Simulation summary

DFT-r2SCAN predicts that Hf2NbCo2 (Immm) has a states at Fermi level with spin-orbit coupling of 0.80 per eV per atom and a cohesive energy with spin-orbit coupling of 5.70 eV/atom.

DFT-r2SCAN gives Sc4MgGa3 (R-3m) an energy of formation of -0.54 eV per atom.

DFT-r2SCAN predicts that SrZn4 (I4/mmm) has a mean Bader charge (Sr) of 1.38 e and a mean Bader charge (Zn) of -0.34 e.

DFT-r2SCAN predicts that YSc2HfRh4 (R-3m) (remark: metallic, and in good metals electrons carry most of the heat) has a bulk over shear modulus of 5.25, a longitudinal sound speed of 4.49 km/s, a transverse sound speed of 1.75 km/s, a mean sound speed of 1.98 km/s, a Debye temperature of 227 K and a minimum lattice thermal conductivity of 0.66 W/(m K).